First-principles data

According to GGA-PBEsol, ScTaO4 (P-4m2) (using the TiTaO4 cell parameters) has a calculated band-gap energy of 2.5 eV.
In the lab, unstrained Ga2O3 (α, corundum, R-3c) shows a band gap of 5.1 eV. According to HSE06@PBE, alpha-Ga2O3 (R-3c) ([0001] axis strained by +2.4%, remaining dimensions unchanged) has a calculated band-gap energy of 3.7 eV.
At the GGA-PBE level, Si6C5Ge (Cm) (-1.2% (001) biaxial strain) shows a calculated band-gap energy of 0.0 eV.
At the HSE level, HgCdSe2 (P3m1) shows a calculated band-gap energy of 0.6 eV.
According to LDA, YSc2Al3N6 (C2/m) (-2% (001) biaxial strain) has a calculated band-gap energy of 0.7 eV.
At the HSE level, a two-dimensional (2D) nanosheet of HfZrS4 (biaxial in-plane strain ε = +0.75%) shows a calculated band-gap energy of 2.0 eV.
According to PBEsol+D3(BJ), In2GeSiO7 (Cm) (+1.5% biaxial strain parallel to (100), zero out-of-plane strain) has a calculated band-gap energy of 1.9 eV.
In the lab, GaP (phase not stated) shows a band gap of 2.26 eV (indirect, approximate). At the r²SCAN level, GaP (Pa-3) shows a calculated band-gap energy of 0.5 eV.